DFT results

With r²SCAN, we obtain for tetragonal CsSe<sub>2</sub>Tl [#140] an E<sub>form</sub> of -0.8 eV per atom.

Calculations on monoclinic AtBaH<sub>2</sub> [#8] with GGA-PBEsol yield a cell length a of 6.537 angstrom, a cell parameter along the b axis of 6.569 angstrom and a unit-cell parameter c of 10.35 angstrom.

With HISS+SOC, we obtain for a (010) slab of monoclinic S<sub>2</sub>Y [#12] (4.3 Å film) a calculated energy gap of 3.5 eV.

Calculations on a Lu substitutional on Y (Lu<sub>Y</sub>) (site 2 of 2) in rhombohedral Al<sub>2</sub>N<sub>7</sub>Sc<sub>2</sub>Y<sub>3</sub> [#166] (1 in 9) with r²SCAN yield a cell length a of 3.227 angstrom, a mean dopant-site bond length (CN = 6) of 2.327 angstrom and a per-atom volume change ΔV/V<sub>0</sub> of -0.540 %.